DFT results

According to HSEsol, a substitutional As impurity at the Si site (As_Si) in MgSiO3 post-perovskite (1 in 12) has a calculated largest gap near E_F of 3.098 eV, a calculated HOMO-LUMO energy gap ΔE_HL of 1.290 eV, a total magnetization of the cell of 1 μB and a largest atomic spin magnetic moment of 0.255 μB. In experiments on undoped MgSiO3 (enstatite, Pbca), the band gap is 8.8 eV (300 K, normal-incidence specular reflectance). At the PET-MAD-S 1.6 (machine-learned potential) level, the Mg2Pd3Sb (11-20) surface (P-3m1) (6.8 Å film) shows a surface energy per unit area of 0.9 J m⁻². According to r2SCAN, a neutral vacancy on the Ag sublattice (V_Ag) in Ti2AgAl3 (Amm2) (36-atom cell) has a density of states within about 0.4 eV of the Fermi energy of 0.544 states/eV per atom, an electron spin polarization in an energy window around E_F of -7.71 %, a total magnetization of the cell of 4.943 μB and a largest atomic spin magnetic moment of 0.636 μB. According to r2SCAN+SOC, the (11-20) surface of Zr4RuAlC2 (P-6m2) (6.5 Å film) has an electron work function of 3.0 eV. According to r2SCAN+D3(BJ)-ATM, a substitutional Li impurity at the Zn site (Li_Zn) (site 3 of 3) in La2CuZn4Ga3 (C222) (1 in 12) has a density of states within about 0.4 eV of the Fermi energy of 0.420 states/eV per atom. At the r2SCAN level, Ti3Nb2Al2 (R-3m) shows an a of 4.520 Å, a cell parameter along the c axis of 20.12 Å, a mass per unit volume of 5.364 g cm⁻³, an average distance from each atom to its closest neighbor of 2.744 Å and a separation of the closest pair of atoms of 2.708 Å. According to PBEsol, the Sc4RhPd2Ga (10-10) surface (R-3m) (5.3 Å film) has an electron work function of 3.4 eV. According to r2SCAN, PdNi5 (P-3m1) has a volume of 11 Å³/atom.